compound & symmetry & system & functional & longitudinal modulus, as AMSET was given it [GPa] \\
\hline
Ga$_{2}$Se$_{5}$ & No. 87 & temperature: 900, bands: hse06, carriers: holes, doping: 19 & strained cells' stresses (r2SCAN) & 56 \\
Sb$_{2}$Te$_{3}$ (antimony telluride) & No. 12 & - & strained cells' stresses (r2SCAN+rVV10) & 49 \\
LaAgSe$_{2}$ & No. 113 & - & strained cells' stresses (r2SCAN+rVV10) & 81 \\
CuCdAuSiTe$_{4}$ & No. 82 & temperature: 300, bands: hse06, carriers: electrons, doping: 19 & strained cells' stresses (r2SCAN+rVV10) & 82 \\
K$_{2}$TlGaSn$_{4}$ & No. 9 & temperature: 600, bands: hse06, carriers: holes, doping: 19 & strained cells' stresses (r2SCAN) & 66 \\
Hg11ZnS12 & P1 & temperature: 600, bands: hse06, carriers: electrons, doping: 19 & strained cells' stresses (r2SCAN) & 33 \\
CaSn$_{2}$N$_{2}$ & No. 166 & temperature: 600, bands: hse06, carriers: holes, doping: 19 & strained cells' stresses (r2SCAN) & 63 \\
Mg$_{2}$HgTe$_{3}$ & No. 43 & temperature: 900, bands: hse06, carriers: holes, doping: 19 & strained cells' stresses (r2SCAN) & 56 \\